crystal & theory & remark & Rh-C bond length in the transition state (breaking bond) [angstrom] & C-O separation at the saddle point for the nascent bond [angstrom] & magnitude of the imaginary frequency at the transition state in the rigid-slab approximation [cm-1] & Q_ads^TS (Bader, net) [e] & change in forward activation energy on including zero-point energy [eV] \\
\hline
elementary step Rh(CH2CHCH2)(CO)2* + O* → Rh(CO)2* + CH2CHCH2O* on Rh(111) & rev-vdW-DF2 & the saddle is only one stage's, and another may be higher; DFT didn't follow the whole path & 2.67 & 1.43 & 126 & -0.65 & -0.05 \\